Computed values

Q: What does RPBE//r²SCAN+rVV10 give for the etch step (*O)SiF3 + HF(g) + NH3(g) → *OH + NH3(g) + SiF4(g) (HF breaking the last Si-O back bond, with NH3 as the proton's relay; once the site has reacted with 2 HF) on amorphous SiO2 with 1.4 free OH per nm² (at the Si that starts bonded to F at 1.56, F at 1.57, F at 1.58 and O at 1.59 Å, whose 1.59 Å bond breaks, 1.45 nm² cell) (remark: not checked against measurements; one patch of a glass that a learned potential made; one site of one small amorphous model; the surface is metastable, as it has a lower form)?
A: The total adsorption energy of the two co-adsorbed reactants (negative for exothermic adsorption) is -0.73 eV and the reaction energy ΔEr (free reactants → free products) is -0.35 eV.

Task: estimate the HSE06-D3(BJ)//r²SCAN+rVV10 result for the etch step (*N)2(*NH)SiCl + HCl(g) + H2O(g) → (*N)2SiCl2···*NH2 + H2O(g) (HCl adding across the Si-N back bond (to *NH), with H2O as the proton's relay) on β-Si3N4(0001) with 6.0 Cl and 6.0 NH per nm² (1.50 nm² cell) (remark: not checked against measurements).
Answer: total adsorption energy of the two co-adsorbed reactants (negative for exothermic adsorption) -0.59 eV and reaction energy ΔEr (free reactants → free products) 1.72 eV